According to rev-vdW-DF2 with HSE06 band edges, Er on Sr's site in cubic SrTiO3 (Pm-3m) (with the pure elements as reservoirs) (remark: the guest's 4f shell is frozen; not checked against measurements) has a midgap formation energy of -1.44 eV and a defect charge state q (E<sub>F</sub> at midgap) of 1 e.
According to DFT-HSE06, B<sub>i</sub> in AlGa<sub>7</sub>As<sub>8</sub> (No. 216) (ordered alloy, elemental reference states for all atomic chemical potentials) (remark: a lower state may be missing; not checked against measurements) has a midgap formation energy of 4.05 eV, a defect charge state q (E<sub>F</sub> at midgap) of 1 e, a ΔE<sub>f</sub>(q = +1) with the Fermi energy at the VBM of 3.31 eV and a ΔE<sub>f</sub>(q = -1) with the Fermi energy at the VBM of 5.59 eV.
At the DFT-HSE06 level, N on As's site in Al8SbAs7 (F-43m) (an ordered alloy, on the 24g site with 4 Al neighbours at a mean 2.47 Å, with the pure elements as reservoirs) (remark: not checked against measurements) shows a midgap formation energy of 0.63 eV, a defect charge state q (E<sub>F</sub> at midgap) of 0.00 e and a ΔE<sub>f</sub>(q = 0) with the Fermi energy at the VBM of 0.63 eV.
According to r2SCAN+rVV10 with HSE06 band edges, Pd<sub>i</sub> in 3R-molybdenum disulfide (No. 160) (atoms exchanged with reservoirs of the pure elements) (remark: a lower state may be missing; not checked against measurements) has a midgap formation energy of 1.35 eV and a defect charge state q (E<sub>F</sub> at midgap) of 0.00 e.